Ru growth on Ru(10$\bar{1}$5) by thermal ALD with sequential pulses of Ru(η6-ethylbenzene)(η4-1,3-cyclohexadiene) and H$_{2}$O, doses: 10 Pa for 2 s then 100 Pa for 10 s, with 5 s purges, PhEt: ethylbenzene, chd: 1,3-cyclohexadiene by a mean-field microkinetic model on rev-vdW-DF2 (worse than guessing on published processes) (remark: this model missed its lab check; every site acts as a step edge in the model; the precursor already loosens a ligand as it lands; the model has no sink for the precursor's carbon, so any that stays limits growth; no sign that the precursor is stable; rests on which adsorbates are assumed to crowd each other; the precursor may go on decomposing, so the real window may end far lower; the film may be impure; by-products leave only because the model's crowding weakens their binding) -> highest temperature of the ALD window (scanned from 50 to 400 °C) 275 °C